Simulation summary

Formula & Space group & System & lab value & Functional & Result \\
\hline
(10$\bar{1}$0)-oriented Pt$_{2}$InSb surface & P$\bar{6}$m2 & - & - & RPBE & adsorption energy of CO by RPBE -0.72 eV \\
Cu$_{2}$Nb$_{3}$Se$_{6}$ & Cmc2$_{1}$ & - & - & r2SCAN+rVV10 & shear modulus 46 GPa; Young's modulus 116 GPa \\
BiMg$_{2}$VO$_{6}$ & Cmcm & - & density 5.093 g/cm³ (single crystal, calculated from X-ray cell, single-crystal X-ray diffraction) & HSE06 & computed least direct gap 4.74 eV; density 5.04 g/cm³; energy above competing phases 3 meV/atom \\
(1 1 1)-oriented AuBe5-type ZrNi$_{5}$ surface & F$\bar{4}$3m & - & - & r²SCAN & surface energy 2.32 J/m² \\
Ca$_{8}$Fe$_{5}$Al$_{3}$O$_{20}$ & P1 & - & - & r2SCAN+U & volume 11.9 Å³ per atom \\
Ba$_{16}$Mn$_{7}$TiO$_{32}$ & C2/m & - & - & r2SCAN+U & volume 14.7 Å³ per atom \\
Bi$_{16}$Zr$_{7}$SiO$_{40}$ & Cm & - & - & r²SCAN & formation energy -2.08 eV per atom \\
Sc$_{3}$CuO & Pm$\bar{3}$m & - & - & r2SCAN+rVV10 & net magnetic moment 0.00 μB per atom \\
Ti3Si & P42/n & (110) surface & - & r²SCAN & work function 3.64 eV \\
(3 1 0)-oriented ScZr$_{2}$Ga$_{2}$ surface & P4/mbm & - & - & r²SCAN & adsorption energy of H by r2SCAN -1.45 eV \\
Cu2BeSnS4 & I-42m & (001) surface & - & r²SCAN & ionization potential 4.85 eV \\
Y$_{2}$N & R$\bar{3}$m & - & - & r²SCAN & largest atomic moment 0.13 μB; magnetisation 0.00 T; size of the spin polarisation at Fermi level 0.00 %; lead of parallel spins over the best other order -15 meV per magnetic atom \\